When Ba₅PtTlGa [Fmmm] is calculated with PBE, the formation energy is -0.44 eV per atom.
We ran PBE on Mo₃CS₃ [P6₃/m] and found that its density is 5.83 g/cm³, its energy above competing phases is 138 meV/atom and its cohesive energy is 5.62 eV/atom.
When Pb₇Th₃Si₆O₂₅ [P3] is calculated with r2SCAN, the formation energy is -2.67 eV per atom.
When NaCr₂O₄ [Fd-3m] is calculated with r2SCAN, the formation energy is -2.19 eV per atom.